First-principles data

Within DFT-r2SCAN, O vacancy with 2 added H atoms near the amorphous HfO2/amorphous SiO2 interface (2.7 angstroms inside the HfO2 (amorphous) from interface 1) (remark: one site in one model; includes a wider rearrangement of the stack; a lower structure may be missing; the passivant doesn't stay bonded at the defect; not checked against measurements) is found to have a binding energy of 2 H atoms relative to separate interstitials 3.8 Å into amorphous HfO2 (positive if bound), Fermi level at the amorphous HfO2 valence-band edge of -1.60 eV.